Within PBEsol, silicon hopping between interstitial positions in HfO2 (#29) (path: the lowest for long-range travel along one line, charge +4) (remark: a rival form or path lies close; not checked against measurements) is found to have a lowest principal value of the saddle's elastic dipole less the ground state's orientation average (positive if it expands the crystal) of -16.5 eV, a middle principal value of the saddle's elastic dipole less the ground state's orientation average (positive if it expands the crystal) of -3.7 eV and a highest principal value of the saddle's elastic dipole less the ground state's orientation average (positive if it expands the crystal) of 11.2 eV.
An In atom (bonded to 5 O; to 6 O without the defect; 3.84 Å from the defect) at interstitial H (charge -1; as H on metal; nearest metals Ga at 1.5 Å, Ga at 2.5 Å, Zn at 2.8 Å, Ga at 3.3 Å and Ga at 3.4 Å) in low-density amorphous structure of InGaZnO4 at 5.53 grams per cubic centimetre was studied in r²SCAN (remark: such values missed their lab check, which had only other elements; a learned potential made the glass; usually not the lowest form at this charge; includes a lasting rearrangement of the glass), where its quadrupole coupling C_Q of ¹¹⁵In equals 295 MHz and its field-gradient asymmetry η equals 0.43.
a terminal O atom attached to only one Si near the a-SiO2/monolayer MoS2 heterointerface (z = 0.5 Å into amorphous SiO2, with z = 0 at interface 1) was studied in HSE06+D3(BJ) (remark: one site in one model), where its net spin moment (charge state +1) equals 0.00 μB, its length of the O atom's shortest bond, to S (charge state +1) equals 1.573 Å and its intrinsic atomic orbital (IAO) charge of the O atom (charge state +1) equals -0.80 e.
An antimony atom occupying a boron lattice site (SbB) in zinc-blende BP (charge state +2, free-carrier scattering neglected) was studied in HSE06 (partly with r2SCAN force constants) + T-matrix and Boltzmann transport (remark: the same calculation in r2SCAN missed its lab check on dopants that give free carriers; from a small supercell, whose images affect the defect strongly), where its lattice thermal conductivity at 300 K (1e17 defects/cm³) equals 527 W/(m K), its lattice thermal conductivity at 300 K (1e18 defects/cm³) equals 482 W/(m K), its lattice thermal conductivity at 300 K (1e19 defects/cm³) equals 348 W/(m K), its lattice thermal conductivity at 300 K (1e20 defects/cm³) equals 148 W/(m K) and its lattice thermal conductivity at 300 K (1e21 defects/cm³) equals 42.3 W/(m K).
The reaction 1/2 S2(g) → S(surface) on S/RuAl(110) with 12.0 S atoms nm⁻² adsorbed on the originally clean surface (surface unit cell of 1.00 nm²) was studied in RPBE//r2SCAN+rVV10 (remark: r2SCAN+rVV10 missed its lab check; a rebuilt layer, which a real surface needn't reach; r2SCAN+rVV10's magnetism here may be an artefact), where its mean reaction energy (from zero up to this coverage) equals -1.68 eV and its mean reaction energy (from 8.0 per nm² up to this coverage) equals -0.68 eV.
An O atom (neighbours Ga at 1.85 Å (which has 5 O), In at 2.07 Å (5 O), In at 2.09 Å (6 O)) in amorphous indium-gallium oxide (1:1 In:Ga) (pristine, quenched model 2, 1 eV broadening, energies calibrated against the measured ZnO peak) was studied in LAK with a full core hole on r2SCAN geometries (remark: such values missed their lab check; a learned potential made the glass), where its onset of the O K-edge absorption (where the cross-section reaches 0.25 Mb) equals 531.44 eV, its centroid of the O K-edge absorption (over 528 to 548 eV) equals 538.93 eV, its peak energy of the O K-edge absorption (1st of 4 peaks) equals 533.0 eV, its peak energy of the O K-edge absorption (2nd of 4 peaks) equals 538.3 eV, its peak energy of the O K-edge absorption (3rd of 4 peaks) equals 540.4 eV and its peak energy of the O K-edge absorption (4th of 4 peaks) equals 544.1 eV.
Within LC-ωPBE-D3(BJ)/SMD//B3LYP-D4, HCl-induced Y–O bond scission in Y(OH)2(H2O)-OSi(OH)3 (a cluster representing yttrium silicate) in water (pathway with the new ligand coordinating to the metal first, 3 additional explicit waters, preformed etchant complex at 1 mol/L) (remark: this method missed its lab check; includes the metal's uptake of water; the metal may hold too few waters; forms with a further bridge, which can be much lower, were left out) is found to have a Gibbs energy of the reactant complex relative to the separated reactants (25 °C) of -103.7 kJ/mol, a Gibbs energy of the first transition state relative to the separated reactants (Y-Cl forms, 25 °C) of -89.4 kJ/mol, a Gibbs energy of the intermediate relative to the separated reactants (with the bond whole and a new group other than water on the metal, 25 °C) of -104.4 kJ/mol, a Gibbs energy of the second transition state relative to the separated reactants (Y-O breaks, 25 °C) of -68.5 kJ/mol and a Gibbs energy of the product complex relative to the separated reactants (25 °C) of -77.0 kJ/mol.
Within ωB97M-V//ωB97X-D3(BJ), the reactant complex of the gas-phase reaction HfI4 + HOSiH2OSiH2OH → Hf(OSiH2OSiH2OH)I3 + HI (singlet; path: proton relay through the neighboring OH; second reactant: a molecular model of a pair of neighbouring silanols; surface modeled: silica) (remark: not checked against measurements) is found to have an enthalpy at 298 K relative to the separated reactants of -121.1 kJ/mol.
A boron interstitial defect (B_i) in zinc-blende Ge0.5Si0.5 (#216) (ordered host, defect in charge state +1) was studied in HSE06 (remark: from a small supercell, whose images affect the defect strongly), where its distance from B to Si (the nearest Si) equals 2.01 Å, its stretching force constant between B and Si (the nearest Si) equals 8.8 eV/Å², its distance from B to Ge (the nearest Ge) equals 2.14 Å, its stretching force constant between B and Ge (the nearest Ge) equals 6.5 eV/Å², its distance from B to Ge (the 2nd to 4th nearest Ge) equals 2.34 Å and its stretching force constant between B and Ge (the 2nd to 4th nearest Ge) equals 2.0 eV/Å².
Within rev-vdW-DF2, Si-terminated IrSi(011) slab (axes b < a < c) carrying adsorbed HCO (remark: this method missed its lab check) is found to have a formation energy (against CH4(g), H2O(g) and H2(g)) of 0.98 eV.
a single Ag adatom on a (1×1) Ag monolayer on Pt(111) was studied in r2SCAN+rVV10 (remark: this method missed its lab check on metal adatoms; the slab's magnetism may be an artefact; the added element's arrangement is assumed), where its adsorption energy from the free atom (negative if bound) equals -2.572 eV.
The band of the in-plane vibration of H bonded to three Cu (the higher in wavenumber of 2 such; one mode per cell) at the reacting site after the step aniline → NHPh* + H* (aniline dissociates at a bond to H) on clean Cu(111) (0.9 nm² supercell) was studied in rev-vdW-DF2 (remark: such values missed their lab check in r2SCAN+rVV10; the product may have lower forms), where its harmonic wavenumber equals 820 cm-1.
Within r2SCAN molecular dynamics, the recoil ejection of F from the surface of rearranged form of amorphous SiO2 with OH, then modified (added HF: 0.7 per nm²) (individual trajectory of fluorine recoiling perpendicularly outward from 1.47 Å below the slab's highest atom, initial kinetic energy 9.178 eV, 1 F–Si bond to the surface, 0 K, 1.45 nm² cell) (remark: a learned potential made the glass) is found to have a force pulling the F back (at 5.75 fs) of 4.29 eV/Å, a force pulling the F back (at 12.3 fs) of 3.90 eV/Å, a force pulling the F back (at 18.69 fs) of 3.06 eV/Å, a force pulling the F back (at 27.52 fs) of 1.67 eV/Å, a force pulling the F back (at 38.02 fs) of 0.79 eV/Å and a force pulling the F back (at 50.02 fs) of 0.40 eV/Å.
gaseous Pt(SiClF2)Cl(CO)2 was studied in ωB97X-D3(BJ), where its dipole moment equals 0.99 D.
Within LDA, FE o-phase HfO2 (Pca2_1) containing substitutional Al (12.5% of cations, filling adjacent bc cation planes in turn) and compensating O vacancies (3.12% of O sites) (mechanically free Hf28Al4O62 cell, single-domain switching, spacer layers turning polar and polar layers nonpolar) (remark: not checked against measurements) is found to have an energy of the reversed state relative to the start, with the dopants left in place of 14.7 meV per formula unit and a spontaneous polarization (half the charge switched along c) of 41.6 μC/cm².
Within r²SCAN, monoclinic (P21/c) Hf0.5Zr0.5O2 with Sr on 3.12% of the cation sites and compensating vacancies on 1.56% of the O sites (clamped to the polar phase's (001) plane at -1% biaxial strain, in its own lowest orientation, one quasi-random Zr16Hf15SrO63 cell) (remark: not checked against measurements) is found to have a shortest edge of the pseudocubic cell of 5.007 Å, a middle edge of the pseudocubic cell of 5.225 Å and a longest edge of the pseudocubic cell of 5.348 Å.
The reaction OH* + Hacac → acac* + H2O (Hacac = acetylacetone (enol)) on amorphous WO3 with 4.1 OH per nm² (a model of tungsten's native oxide) (1.46 nm² cell, gas at 10 Pa) was studied in transition-state theory on HSE06-D3(BJ)//r2SCAN+rVV10 (remark: r2SCAN+rVV10 missed its lab check on sticking probabilities; one patch of a glass that a learned potential made; other bonds change too; with estimated vibrations), where its log10 of the net rate per site in s⁻¹, ignoring competing reactions (150 °C) equals -5.4, its log10 of the net rate per site in s⁻¹, ignoring competing reactions (250 °C) equals -4.7, its log10 of the net rate per site in s⁻¹, ignoring competing reactions (350 °C) equals -4.2 and its log10 of the net rate per site in s⁻¹, ignoring competing reactions (450 °C) equals -3.8.
A germanium atom occupying a silicon lattice site (GeSi) in beta-Si3N4 (charge state -2, Ge relaxed off-center, resembling an interstitial–vacancy pair) was studied in HSE06 (partly with r2SCAN force constants) + T-matrix (remark: not checked against measurements; the defect's scattering is probably a little low; a weak resonance can come from the cell's size; this method makes the pure crystal's conductivity far too high), where its resonant phonon-scattering frequency equals 4.2 THz.
Within PBEsol, manganese hopping between interstitial positions in rutile GeO2 (path: the lowest for long-range travel along one line, charge +3) (remark: the supercell may bias an open shell's anisotropy; not checked against measurements) is found to have a lowest principal value of the saddle's elastic dipole less the ground state's orientation average (positive if it expands the crystal) of -2.1 eV, a middle principal value of the saddle's elastic dipole less the ground state's orientation average (positive if it expands the crystal) of 2.3 eV and a highest principal value of the saddle's elastic dipole less the ground state's orientation average (positive if it expands the crystal) of 2.3 eV.
Within ωB97M-V/SMD//B3LYP-D4, Al-O cleavage by HF(aq) in a model of Al silicate (cluster: [Al(OH)3-OSi(OH)3]⁻) (1 M etchant, 3 more waters treated explicitly, bond from the metal to the incoming group forms first) (remark: this method missed its lab check; in ωB97M-V/SMD it lies below a neighboring minimum, so is no barrier from that side; includes the metal's uptake of water; the metal may hold too few waters; forms with a further bridge, which can be much lower, were left out) is found to have a Gibbs energy of the third transition state relative to the separated reactants (Al-O breaks, 25 °C) of 0.7 kJ/mol.
Within harmonic transition-state theory on rev-vdW-DF2, the surface dissociation step AlH2(CH3)* + * → AlH(CH3)* + H* on Al/Ir-terminated IrAl(110) (remark: this method missed its lab check on barriers; a bond is so stretched that an adsorbate may be little more than its pieces) is found to have a log10 of the forward rate constant in s⁻¹ (200 °C) of 12.4, a log10 of the forward rate constant in s⁻¹ (300 °C) of 12.6, a log10 of the forward rate constant in s⁻¹ (400 °C) of 12.7 and a log10 of the backward rate constant in s⁻¹ (300 °C, per site at unit coverages) of 10.1.
PhSH adsorbed on Co(0001), with a full layer of H in fcc hollows (coverage 1.19 per nm², intact) was studied in r2SCAN+rVV10, where its shortest nonbonded distance from adsorbate S to surface Co equals 3.73 Å.
F atom elimination from SnH2F upon gas-phase electron capture to leave the SnH2⁻ anion was studied in PBE0-D3(BJ)//ωB97X-D3(BJ) (remark: not checked against measurements), where its thermochemical threshold energy at 0 K equals 2.61 eV.
Within r2SCAN+rVV10, a free-standing α-Ga2O3(01-12) slab (corundum, R-3c) with 8 cation layers (Miller indices referred to a 5.0 × 5.0 × 13.4 Å cell, 3 H2O adsorbed per 27 Å² surface cell on each side) (remark: this method missed its lab check) is found to have a surface energy (mean of both faces, relative to the crystal and free H2O at 0 K) of -0.64 J/m2 and an energy change from the bare film (per H2O taken up, negative if favorable) of -1.341 eV.
Within r²SCAN, an extra Rh atom in hydrogenated amorphous silicon carbide (SiC:H) with 42% H (mean of per-cell minimum-energy sites) (remark: not checked against measurements; the glass is a bond-switching model; charge or spin leaves the guest in some cells; a charge between them is left out, as it didn't stay on the guest; inside a band) is found to have a transition level above valence band (+3/+1) of -0.59 eV.
Within scalar-relativistic Hartree-Fock, an isolated pair of neutral In and Bi atoms (lowest electronic state found, relative to the separate atoms) (remark: not checked against measurements; lacks spin-orbit coupling, which matters here) is found to have an interaction energy (2 Å apart) of 6.423 eV, an interaction energy (2.2 Å apart) of 2.675 eV, an interaction energy (2.4 Å apart) of 0.943 eV and an interaction energy (2.6 Å apart) of 0.164 eV.
gaseous Zn(OAc)⁺ (singlet, cation of: (acetato)zinc) was studied in ωB97X-D3(BJ), where its Hirshfeld charge on the Zn atom equals 1.05 e and its Hirshfeld charge on the acetato ligand equals -0.05 e.
The reaction O-[C6H11]* + MoO2Cl2 → O-MoOCl2(O[C6H11])* at a full inhibitor layer of 3-hexyne (bound by hexyne + H* → C6H11*; 2.7 per nm²), less one molecule per cell, on amorphous TiO2 with 4.1 OH/nm² (1.46 nm² slab cell, gas phase at 10 Pa) was studied in transition-state theory on HSE06-D3(BJ)//r2SCAN+rVV10 (remark: not checked against measurements; one patch of a glass that a learned potential made; the product can fall back, so it assumes a further step that takes 1 s; with estimated vibrations), where its log10 of the net rate per site in s⁻¹, ignoring competing reactions (250 °C) equals -5.7, its log10 of the net rate per site in s⁻¹, ignoring competing reactions (400 °C) equals -5.1 and its log10 of the net rate per site in s⁻¹, ignoring competing reactions (550 °C) equals -6.6.
Within scalar-relativistic MP2, the isolated neutral N–Cr diatomic system (lowest-lying state found, measured from the free-atom dissociation limit) (remark: not checked against measurements) is found to have an interaction energy (0.8 Å apart) of 56.95 eV, an interaction energy (0.9 Å apart) of 29.83 eV, an interaction energy (1 Å apart) of 14.80 eV, an interaction energy (1.1 Å apart) of 6.017 eV, an interaction energy (1.2 Å apart) of 0.736 eV and an interaction energy (1.3 Å apart) of -2.053 eV.
the reaction CH2CCC* → CHCCC* + H* on Ru(0001) was studied in r2SCAN+rVV10//rev-vdW-DF2 (remark: not checked against measurements), where its reaction energy (each species adsorbed separately) equals -0.19 eV.
Within r2SCAN-D4//ωB97X-D3(BJ), the gas-phase dissociative electron attachment e⁻ + AlH(SH) → Al(SH)⁻ + H (remark: not checked against measurements) is found to have a thermochemical threshold energy at 0 K of 1.52 eV.
Within r2SCAN with semicore states, an In atom (bonded to 5 O at 2.11 to 2.25 Å) in amorphous indium-zinc oxide (1:2 In:Zn) (pristine structure from quench run 1) (remark: such values missed their lab check, which had only other elements; a learned potential made the glass) is found to have a quadrupole coupling C_Q of ¹¹⁵In of 287 MHz.